{"compound": "La4CuPdSn8", "space_group": "Cm", "method": "GGA-PBEsol", "mean distance from Cu to its 5 nearest neighbours [Å]": 2.598, "mean distance from Pd to its 5 nearest neighbours [Å]": 2.649}
{"compound": "CrSc6Te2", "space_group": "P-62m", "system": "S_Te defect, 1 out of 6", "method": "GGA-PBEsol", "density of states within about 0.4 eV of the Fermi level [states/eV per atom]": 0.814}
{"compound": "Y2PTe", "space_group": "P63/mmc", "system": "Sc_Y defect, 1 out of 16", "method": "GGA-PBEsol", "density of states within about 0.4 eV of the Fermi level [states/eV per atom]": 0.391}
{"compound": "Fe3Y2Si", "space_group": "P63/mmc", "method": "PBEsol+DMFT", "largest lasting moment of a d shell in the paramagnet [μB]": 1.183, "largest instantaneous moment of a d shell [μB]": 2.077, "mass enhancement of the quasiparticles": 2.838}
{"compound": "VTeSe4", "space_group": "C2/m", "method": "rVV10", "density of states within about 0.4 eV of the Fermi level [states/eV per atom]": 0.499, "spin polarisation near the Fermi level [%]": 67.37, "largest spin moment on one atom [μB]": 1.331}
{"compound": "Ga2Ag3Au8(110) surface", "space_group": "Cmmm", "system": "7.0 Å thick film", "method": "HSE06 hybrid DFT", "computed band gap [eV]": 0.00}
{"compound": "CsSnF3", "space_group": "Pnma", "system": "neutral F vacancy (site 2 of 3), 40-atom cell", "method": "PBE0-1/3", "computed gap between filled and empty levels [eV]": 2.942, "net spin moment of the cell [μB]": 1, "largest spin moment on one atom [μB]": 0.104}
{"compound": "CuLa6Se5", "space_group": "C2/m", "method": "GGA-PBEsol", "volume [Å³ per atom]": 27.2}
{"compound": "MgTe(010) surface", "space_group": "Pmmn", "system": "7.0 Å thick film", "method": "LAK", "electron affinity [eV]": 2.97}
{"compound": "Ca3MgSO3", "space_group": "Amm2", "method": "HSE06 hybrid DFT", "computed band gap [eV]": 4.27}
{"compound": "Zr2BTe", "space_group": "P63/mmc", "system": "Br_Te defect, doped with 12.5% bromine", "method": "GGA-PBEsol", "density of states within about 0.4 eV of the Fermi level [states/eV per atom]": 0.440}
{"compound": "MgNi2", "space_group": "Fd-3m", "system": "Co substituting for Ni, 1 in 16", "method": "GGA-PBEsol", "density of states within about 0.4 eV of the Fermi level [states/eV per atom]": 0.915, "spin polarisation near the Fermi level [%]": -7.40, "largest spin moment on one atom [μB]": 1.097}
{"compound": "BaO6Cl2", "space_group": "Fdd2", "system": "F_O defect (site 2 of 3), 1 out of 24", "method": "SevenNet-0 (machine-learned potential)", "substitution energy [eV]": -1.48}
{"compound": "Hg2Cd2Te3S", "space_group": "P1", "method": "HSE06 hybrid DFT", "volume [Å³ per atom]": 32.7}
{"compound": "AlGa2LaMg(100) surface", "space_group": "I-4m2", "system": "6.5 Å thick film", "method": "GGA-PBEsol", "computed band gap [eV]": 0.00}
{"compound": "AlPtCaSr(11-20) surface", "space_group": "R3m", "system": "10.8 Å thick film", "method": "HSE06 hybrid DFT", "remark": "doubtful: it includes the strain energy of another functional's geometry", "surface energy [J/m²]": 0.73}